DFT results

evGW0@r2SCAN gives wolframite-type ScTaO4 [P2/c] a calculated widest band gap in the vicinity of the Fermi level of 6.337 eV and a calculated energy of the lowest unoccupied state relative to the highest occupied state of 6.337 eV.
r2SCAN meta-GGA predicts that V substituting for Ti in K2CdTiO4 [I-4] (1 in 4) has a substitution energy E_sub of 2.25 eV.